Relaxed structures from a DFT study of interstitial C at the (101) twin boundary in MnP-type NiSi

They can include metastable forms and reference structures, such as a clean host or a free molecule. Learned potentials proposed many of the starting structures, and made any amorphous part.

A bicrystal and its third vector (CNi112Si112), relaxed in r2SCAN:
225
Lattice="6.6893 7.5588 0.0036 -6.6893 7.5588 0.0037 0 0.0129 26.6618" pbc="T T T"
Si -4.181 5.131 0.205
Si 2.509 5.134 0.209
Si -0.837 4.466 0.297
Ni -2.243 6.387 0.34
Ni 0.57 6.388 0.343
Ni 4.445 6.391 0.346
Si -0.837 12.028 0.304
Ni 0.572 13.948 0.343
Ni -2.637 4.139 1.696
Ni 0.963 4.139 1.699
Ni -2.635 11.702 1.705
Ni 0.963 11.697 1.699
Si 0.842 1.823 1.825
Ni -4.181 7.775 1.779
Ni 2.506 7.78 1.779
Si -2.514 9.382 1.826
Si 0.84 9.382 1.824
Si 4.175 9.382 1.824
Ni -0.837 7.818 1.911
Ni 5.855 7.823 1.909
Si -2.506 6.303 2.579
Si 0.831 6.305 2.583
Si 4.183 6.311 2.586
Si 0.833 13.864 2.583
Si -0.835 4.366 3.19
Si -0.836 11.932 3.197
Si 2.507 4.408 3.314
Si 2.505 11.96 3.315
Si -4.179 8.861 3.832
Si 2.505 8.867 3.832
Si -0.834 1.308 3.884
Si -0.839 8.861 3.888
Ni -2.505 2.868 4.024
Ni 0.837 2.867 4.032
Ni -2.504 10.428 4.029
Ni 0.824 10.426 4.032
Ni -4.181 6.608 4.128
Ni -0.838 6.572 4.133
Ni 2.504 6.616 4.13
Ni -0.834 14.14 4.14
Ni -0.829 4.362 5.496
Ni 2.51 4.362 5.541
Ni -5.844 8.22 5.465
Ni -2.514 8.21 5.451
Ni 0.836 8.22 5.462
Ni 4.176 8.211 5.458
Ni -0.839 11.924 5.503
Ni 2.5 11.919 5.541
Si -2.508 5.942 5.676
Si 4.181 5.947 5.674
Si 0.837 5.954 5.687
Si 0.832 13.513 5.688
Si -2.506 2.858 6.29
Si 0.842 2.861 6.309
Si -2.506 10.412 6.3
Si 0.822 10.421 6.31
Si -4.171 8.501 7.033
Si -0.847 8.494 7.03
Si 2.507 8.486 7.034
Si 5.854 8.48 7.03
Si -4.174 5.393 7.637
Si -0.845 5.387 7.623
Si 2.502 5.403 7.635
Si -0.831 12.953 7.627
Ni -5.84 6.984 7.805
Ni -2.508 6.976 7.781
Ni 0.821 6.984 7.808
Ni 4.181 6.975 7.788
Ni -0.841 3.127 7.864
Ni 2.527 3.137 7.894
Ni -0.856 10.692 7.894
Ni 2.512 10.688 7.87
Ni -2.507 4.723 9.189
Ni 0.826 4.756 9.17
Ni 4.181 4.756 9.2
Ni 0.844 12.315 9.17
Ni -4.165 8.474 9.3
Ni -0.851 8.474 9.301
Ni 2.495 8.475 9.304
Ni 5.866 8.475 9.304
Si 0.846 2.475 9.439
Si 0.826 10.034 9.44
Si 4.18 10.031 9.493
Si -2.509 10.106 9.635
Si -2.508 6.928 10.022
Si 4.181 6.918 10.024
Si -5.862 6.954 10.092
Si 0.843 6.956 10.095
Si -4.198 5.017 10.73
Si -0.819 5.02 10.73
Si 2.495 5.044 10.739
Si -0.824 12.603 10.742
Ni 0.864 3.523 11.429
Ni 0.806 11.083 11.429
Si -0.844 1.979 11.512
Ni -2.507 3.581 11.524
Si -4.242 9.426 11.49
Si -0.776 9.427 11.492
Si 2.516 9.54 11.517
Ni -4.131 7.162 11.595
Ni -0.887 7.163 11.597
Ni 2.61 7.226 11.608
Ni 5.75 7.225 11.609
C -2.509 10.15 11.657
Ni -2.51 8.564 12.92
Ni -0.583 4.969 12.978
Ni 2.249 5.025 13.006
Ni 2.256 12.527 12.982
Ni -0.579 12.584 13.009
Si -2.509 6.269 13.124
Si 4.18 6.517 13.13
Si -5.876 6.878 13.071
Si 0.86 6.879 13.075
Si -2.509 11.349 13.115
Si 4.18 10.118 13.544
Ni -4.748 8.779 13.642
Ni -0.273 8.778 13.645
Ni -0.651 1.184 13.688
Si 0.812 3.171 13.658
Ni 2.32 8.743 13.692
Si 0.86 10.729 13.657
Ni 2.688 3.477 14.962
Ni -1.015 11.036 14.967
Ni -0.962 3.463 15.053
Ni -2.505 7.339 15.135
Ni 2.633 11.023 15.058
Si -4.192 5.768 15.164
Si -0.825 5.765 15.165
Si 2.521 5.785 15.208
Ni 4.181 7.375 15.179
Si -0.849 13.344 15.211
Ni -5.881 7.33 15.279
Ni 0.861 7.329 15.284
Si -4.155 8.851 15.811
Si -0.861 8.854 15.814
Si -0.828 1.301 15.938
Si 2.499 8.86 15.942
Si 0.87 3.228 16.512
Si 0.801 10.788 16.513
Si -2.508 10.737 16.632
Si -2.508 3.2 16.664
Si -2.508 6.275 17.162
Si 0.838 6.29 17.248
Si 4.181 6.29 17.216
Si 0.834 13.851 17.247
Ni -0.817 4.716 17.367
Ni 2.513 4.716 17.37
Ni -2.508 8.542 17.444
Ni -0.84 12.275 17.374
Ni 2.489 12.277 17.37
Ni 0.878 1.037 17.46
Ni 4.182 8.548 17.486
Ni 0.793 8.595 17.461
Ni 0.854 3.225 18.832
Ni -4.166 6.93 18.791
Ni -0.852 6.927 18.794
Ni 2.505 6.946 18.806
Ni 5.855 6.943 18.81
Ni 0.817 10.784 18.832
Ni -2.509 3.223 18.886
Ni -2.508 10.791 18.868
Si -0.818 1.643 19.014
Si -4.164 9.197 19.011
Si -0.853 9.19 19.024
Si 2.489 9.209 19.005
Si -0.828 4.721 19.634
Si 2.508 4.739 19.636
Si -0.836 12.292 19.644
Si 2.5 12.286 19.633
Si -5.849 6.665 20.365
Si -2.506 6.651 20.369
Si 0.824 6.664 20.368
Si 4.182 6.668 20.372
Si 0.843 2.2 20.964
Si 4.182 9.745 20.984
Si -2.508 9.759 20.978
Si 0.825 9.759 20.964
Ni -4.176 8.169 21.121
Ni 2.499 8.174 21.119
Ni -2.514 4.452 21.203
Ni 0.844 4.458 21.204
Ni -0.842 8.17 21.163
Ni 5.861 8.174 21.158
Ni -2.514 12.023 21.213
Ni 0.838 12.017 21.205
Ni -0.832 2.818 22.518
Ni 2.51 2.859 22.528
Ni -0.838 10.383 22.526
Ni 2.502 10.412 22.526
Ni -5.856 6.674 22.634
Ni -2.504 6.668 22.633
Ni 0.827 6.674 22.637
Ni 4.185 6.674 22.636
Si -4.182 5.105 22.827
Si -0.836 5.105 22.771
Si 2.507 5.111 22.833
Si -0.837 12.67 22.781
Si -4.179 8.211 23.348
Si 2.505 8.21 23.346
Si -0.838 8.176 23.47
Si 5.855 8.175 23.466
Si 0.836 2.553 24.077
Si -2.506 10.113 24.083
Si 0.828 10.111 24.077
Si 4.183 10.112 24.076
Ni -0.835 4.064 24.75
Si -2.515 5.625 24.835
Si 0.84 5.629 24.839
Si 4.175 5.63 24.843
Ni -0.837 11.627 24.758
Si 0.842 13.188 24.84
Ni 2.508 4.026 24.885
Ni 2.505 11.58 24.883
Ni -5.724 7.947 24.966
Ni -2.636 7.945 24.965
Ni 0.961 7.947 24.963
Ni 4.053 7.947 24.961
Ni -2.243 2.635 26.313
Ni 0.572 2.634 26.317
Ni -2.244 10.195 26.322
Ni 0.57 10.194 26.318
Si -0.838 8.273 26.365
Si 5.853 8.272 26.362
Si -4.18 8.938 26.457
Si 2.508 8.938 26.453
